At the HISS level, the (11-20) ordered Sn0.8Ge0.2Te surface in R-3m (8.8 Å thick layer) shows a calculated bandgap of 0.81 eV.